{"formula": "BiMg", "sg": "P6̄m2, hexagonal", "case": "-1% biaxial strain in the (0001) plane", "xc": "PBE", "density of states within about 0.2 eV of the Fermi level [states/eV per atom]": 0.520, "mean Fermi velocity [10⁵ m/s]": 10.36}
{"formula": "CoPd3GeSi3", "sg": "Pm", "case": "+2% biaxial strain in the (001) plane, other dimensions held", "xc": "LDA", "density of states within about 0.2 eV of the Fermi level [states/eV per atom]": 0.292, "energy relative to the unstrained cell [meV/atom]": 13.23, "mean in-plane stress, positive in tension [GPa]": 7.329}
{"formula": "LiInO", "sg": "P4/mmm, tetragonal", "case": "+3% biaxial strain in the (110) plane", "xc": "LDA", "density of states within about 0.2 eV of the Fermi level [states/eV per atom]": 0.166, "mean Fermi velocity [10⁵ m/s]": 7.119}
{"formula": "AlZn₃PAs₂", "sg": "P6̄m2, hexagonal", "xc": "r²SCAN", "density of states within about 0.2 eV of the Fermi level [states/eV per atom]": 0.253}
{"formula": "NbZrHfS₆", "sg": "P3m1, trigonal", "case": "-1.2% biaxial strain in the (0001) plane", "xc": "PBE+D3(BJ)", "density of states within about 0.2 eV of the Fermi level [states/eV per atom]": 0.287, "energy relative to the unstrained cell [meV/atom]": 3.444, "mean in-plane stress, positive in tension [GPa]": -2.175}
{"formula": "tin monophosphide (SnP)", "sg": "P6₃/mmc, hexagonal", "case": "started as wurtzite", "xc": "PBE", "remark": "doubtful", "density of states within about 0.2 eV of the Fermi level [states/eV per atom]": 0.193, "energy relative to the I4mm structure [meV/atom]": 52.57}
{"formula": "AuO2", "sg": "Cmcm", "xc": "PBE+D3(BJ)", "density of states within about 0.2 eV of the Fermi level [states/eV per atom]": 0.770}
{"formula": "CSi3", "sg": "P3m1", "case": "-0.5% uniaxial strain along [0001]", "xc": "GFN1-xTB (tight binding)", "density of states within about 0.2 eV of the Fermi level [states/eV per atom]": 0.041, "energy relative to the unstrained cell [meV/atom]": 0.257, "uniaxial stress, positive in tension [GPa]": -1.241}
{"formula": "Ru₃Co₃MoW", "sg": "P6̄m2, hexagonal", "case": "at 20 GPa", "xc": "PBE", "density of states within about 0.2 eV of the Fermi level [states/eV per atom]": 0.734}
{"formula": "ReWS₄", "sg": "P6̄m2, hexagonal", "case": "on the lattice of TiReS4", "xc": "LDA", "density of states within about 0.2 eV of the Fermi level [states/eV per atom]": 0.491}
{"formula": "NiFe₂MnB₂", "sg": "Fmm2, orthorhombic", "case": "+5.4% shear strain between [100] and [010]", "xc": "PBEsol", "density of states within about 0.2 eV of the Fermi level [states/eV per atom]": 0.638, "spin polarisation near the Fermi level [%]": 8.09, "largest spin moment on one atom [μB]": 1.906, "energy relative to the unstrained cell [meV/atom]": 12.12, "shear stress [GPa]": 8.246}
{"formula": "CdMgSc₆C₂", "sg": "Fm3̄m, cubic", "case": "+3% biaxial strain in the (001) plane, other dimensions held", "xc": "r²SCAN", "density of states within about 0.2 eV of the Fermi level [states/eV per atom]": 1.044}
{"formula": "La2ScTiO6", "sg": "P4/mmm", "xc": "PBEsol", "density of states within about 0.2 eV of the Fermi level [states/eV per atom]": 0.486}
{"formula": "α-manganese telluride", "sg": "P6₃/mmc, hexagonal", "experiment": "ordered moment = 5 μB (NiAs type, for Mn)", "xc": "PBE", "remark": "not the ground state", "density of states within about 0.2 eV of the Fermi level [states/eV per atom]": 0.661, "mean Fermi velocity [10⁵ m/s]": 3.884, "spin polarisation near the Fermi level [%]": -1.06, "largest spin moment on one atom [μB]": 3.807}
{"formula": "PtGeSeTe", "sg": "P4/mmm, tetragonal", "xc": "LDA", "remark": "doubtful", "density of states within about 0.2 eV of the Fermi level [states/eV per atom]": 0.388}
{"formula": "NiPdSi₂", "sg": "P2₁/m, monoclinic", "case": "-0.75% biaxial strain in the (001) plane", "xc": "rSCAN", "density of states within about 0.2 eV of the Fermi level [states/eV per atom]": 0.303}